Simulation summary

HSE06 gives the barium calcium lead sulfide Ba₂CaPb₃S₆ (C2/m) (remark: doubtful: it includes the strain energy of another functional's geometry) a mixing enthalpy with respect to R3̄m CaPbS₂ and R3̄m BaPbS₂ of 10.20 meV atom⁻¹.